| formula | space group | system | method | remark | result |
|---|---|---|---|---|---|
| V₁₅Mn | #65 | - | r²SCAN+rVV10 | - | density of states within about 0.4 eV of the Fermi level 1.426 states/eV per atom |
| Zr2VCo2Cu | C2/m | - | PBEsol | - | bulk modulus 177 GPa |
| In2GaAlN4 | Amm2 | neutral Al vacancy, 32-atom cell, from the pure elements | PBEsol | doubtful: the cell, or its vacuum, may be too small for this result | formation energy 8.19 eV |
| SnSiGe2 | Pmc21 | Al substituting for Sn (site 2 of 2), 1 in 8 | PBEsol | doubtful | substitution energy -0.07 eV |
| In₂AlP₃ | #21 | neutral phosphorus-site vacancy (next to 1 Al and 3 In), 24-site supercell | r²SCAN | doubtful: the moment doesn't fit the electron count, so bands are partly filled on this k-mesh | net spin moment of the cell 0.776 μB; largest spin moment on one atom 0.087 μB |
| W₂N₃ | #8 | manganese replacing tungsten (site 1 of 3), 1 out of 12 | PBEsol | - | substitution energy 1.46 eV |
| Co₂Ni₃Ru | #123 | - | PBEsol | - | lattice constant a 2.481 Å; lattice constant c 10.70 Å; density 9.959 g/cm³; mean distance to the nearest neighbour 2.466 Å; mean distance from Ru to its 12 nearest neighbours 2.546 Å |
| Ti₄GeC₂P | #187 | neutral titanium-site vacancy (site 1 of 2), 32-site supercell | r²SCAN | - | mean outward shift of the defect site's first shell of neighbours 0.110 Å; largest shift of a host atom 0.111 Å |
| Zn₅SeTe₄ | #8 | - | GW (G0W0@r²SCAN) | - | calculated widest gap near the Fermi level 2.197 eV; calculated gap between filled and empty levels 2.197 eV |
| RbAgC₂ | #123 | (1 1 0) surface, 12.6 Å thick | r²SCAN | - | surface energy 0.16 J/m2 |
| BaWO4 | C2/c | V substituting for W, 1 in 4 | PBEsol | doubtful: it relaxed to a cell whose proportions differ from the given one's by over 8% | substitution energy 1.73 eV |
| Ti₄VN₄ | #87 | - | r²SCAN | - | volume 10.2 Å³/atom |